{"compound": "CaInLaGa", "space_group": "F-43m", "method": "LAK", "ΔE_f [eV/atom]": -0.56}
{"compound": "CaLaRh2", "space_group": "P4/mmm", "method": "PBEsol", "ΔE_f [eV/atom]": -0.43}
{"compound": "Cs2HgClBr3", "space_group": "Immm", "system": "(100) biaxial strain, ε_∥ = +1%, ε_⊥ = 0", "method": "r²SCAN", "total energy per atom referenced to zero strain [meV/atom]": 0.895, "average in-plane stress (tensile positive) [GPa]": 0.354}
{"compound": "YGaGe2", "space_group": "P4/mmm", "method": "LDA", "remark": "doubtful", "average band velocity magnitude at E_F [10⁵ m/s]": 7.935}
{"compound": "NaAgF2", "space_group": "P63/mmc", "method": "PET-MAD-S 1.6 (machine-learned potential)", "ΔE_f [eV/atom]": -2.08}
{"compound": "MgTiPtCu", "space_group": "F-43m", "system": "on the lattice of MgTiPtPd", "method": "PBEsol", "electron-phonon resistivity at 300 K [uOhm cm]": 47.4}
{"compound": "In2Al2N3As", "space_group": "Pmm2", "method": "optB88-vdW", "cell volume per atom [Å³ per atom]": 16.0}
{"compound": "LiYTe2", "space_group": "P3m1", "method": "AM05", "remark": "doubtful: it includes the strain energy of another functional's geometry", "ΔE_f [eV/atom]": -1.27}
{"compound": "GaBiSSe3", "space_group": "P1", "method": "PBEsol", "remark": "doubtful", "static dielectric constant": 13.5}
{"compound": "Ti3VC2P2", "space_group": "P3m1", "method": "PBEsol", "cell volume per atom [Å³ per atom]": 11.8}
{"compound": "In2GaBSb3P", "space_group": "Pmm2", "method": "PBEsol", "bulk modulus [GPa]": 60}
{"compound": "Bi2S2Te", "space_group": "C2/m", "system": "ε = +1.5% along [100], all other strain components zero", "method": "rev-vdW-DF2", "remark": "without LO-TO splitting", "top zone-centre optical mode [cm⁻¹]": 227}
{"compound": "HfRuIrAl", "space_group": "F-43m", "system": "ε = +2% along [111], all other strain components zero", "method": "r²SCAN", "frequency of the lowest Γ-point optical mode (negative values denote imaginary frequencies) [cm⁻¹]": 163.5}
{"compound": "PtRuAl2", "space_group": "Fm-3m", "method": "rVV10", "electronic density of states near the Fermi level (within about 0.2 eV) [states/eV per atom]": 0.344, "average band velocity magnitude at E_F [10⁵ m/s]": 4.260}
{"compound": "CaLaZn", "space_group": "Cm", "method": "HISS+SOC", "calculated electronic band gap [eV]": 0.00}
{"compound": "TlCuS", "space_group": "P4/nmm", "system": "with the lattice vectors of TlCuSe", "method": "r²SCAN+rVV10", "⟨d_NN⟩ [Å]": 2.653, "mean distance between the sulfur site and the 4 closest atoms [Å]": 2.412}
{"compound": "YNbGe", "space_group": "P4/nmm", "method": "r²SCAN", "cell volume per atom [Å³ per atom]": 21.2}
{"compound": "W2CoRu5", "space_group": "I4/mmm", "method": "HSE06", "cell volume per atom [Å³ per atom]": 13.5}
{"compound": "AlCu3", "space_group": "Cmmm", "system": "with the lattice vectors of NiCu3", "method": "r²SCAN", "electron-phonon resistivity at 300 K [uOhm cm]": 3.7}
{"compound": "Ba2ScAlO5", "space_group": "Imma", "method": "PBEsol", "VRH shear modulus G [GPa]": 67.40, "Hill-averaged Young's modulus [GPa]": 169.8, "polycrystalline Poisson's ratio ν (Hill average)": 0.260, "longitudinal wave velocity of the polycrystalline aggregate [km s⁻¹]": 6.207, "isotropic aggregate V_S [km s⁻¹]": 3.536}
{"compound": "MgZnO2", "space_group": "P4/mmm", "system": "+3% uniaxial strain along [110]", "method": "LDA", "total energy per atom referenced to zero strain [meV/atom]": 5.003, "uniaxial normal stress (compression negative) [GPa]": 5.573}
{"compound": "CdHg5Te6", "space_group": "P3m1", "system": "+0.8% uniaxial strain parallel to [0001]", "method": "HSE12", "calculated electronic band gap [eV]": 0.30}
{"compound": "Ga5AlN4As2", "space_group": "P3m1", "method": "r²SCAN", "ΔE_f [eV/atom]": -0.08}
{"compound": "HfIr2Ga", "space_group": "I4/mmm", "method": "vdW-DF", "remark": "doubtful: it includes the strain energy of another functional's geometry", "ΔE_f [eV/atom]": -0.76}